DFT results

Q: What does optB88-vdW//rev-vdW-DF2 give for CH$_{3}$CCH$_{2}$* dissociation to CH$_{3}$CCH* and H* on NiSi(010) with mixed Ni/Si termination (indexed with b < a < c) (remark: not checked against measurements)?
A: The ΔE$_{rxn}$ (species adsorbed separately) is -0.19 eV.

Task: estimate the rev-vdW-DF2 result for an ordered monolayer of the alkyne C6H10 (C-H* + R-C≡CH → C-CH=CHR*, R = butyl) on diamond(111) surface whose top C atoms each carry one H (3.65 molecules/nm², 1 per cell).
Answer: N$_{gauche}$ in the tails 0 per cell, number of adsorbate–surface bonds averaged over the molecules 1 per molecule and bond length from the molecule's C to the surface's C 1.53 Å

Task: estimate the rev-vdW-DF2 with HSE06 band edges result for vanadium substituting for Pb in tetragonal lead titanate (chemical potentials referenced to the elemental phases) (remark: not checked against measurements).
Answer: ΔH$_{f}$ (E$_{F}$ = E$_{VBM}$ + E$_{g}$/2) -0.66 eV and defect charge state q (E$_{F}$ at midgap) 1 e

Q: What does r2SCAN + T-matrix and Boltzmann transport give for the Fe interstitial in gallium nitride (charge state +3, 5 unpaired electrons, free-carrier scattering neglected, defect concentration 1 × 10²⁰ cm⁻³, directionally averaged) (remark: this method missed its lab check on dopants that give free carriers; the defect's scattering is probably a little low; leaves out scattering by the defect's spin or reorientation)?
A: The 200 K lattice thermal conductivity is 148 W/(m·K), the 400 K lattice thermal conductivity is 75.8 W/(m·K) and the 600 K lattice thermal conductivity is 54.6 W/(m·K).